{"formula": "CaIrGaAl", "sg": "R3m, rhombohedral", "xc": "r²SCAN+SOC", "calculated band gap Eg [eV]": 0.00}
{"formula": "Rb2K2CdP2", "sg": "R-3m", "xc": "HSE06", "E_form [eV per atom]": -0.36}
{"formula": "FeCo₂Al₃", "sg": "P4/mmm, tetragonal", "xc": "PBEsol+DMFT", "long-time d-shell moment in the paramagnet (maximum over sites) [μB]": 0.523, "maximum short-time (τ = 0) d-shell moment [μB]": 1.692, "quasiparticle mass renormalisation": 1.569}
{"formula": "CrAlF₆", "sg": "R3̄, rhombohedral", "xc": "PBEsol+U", "largest on-site spin moment [μB]": 2.940}